1. Co2V2Se3S3 (space group Pm), 1 + 1 superlattice: WC theoretical E_gap 0.0 eV
2. Sr3CaCuAgSb2 (space group Pm), 2 + 2 superlattice: HSE06 theoretical E_gap 0.3 eV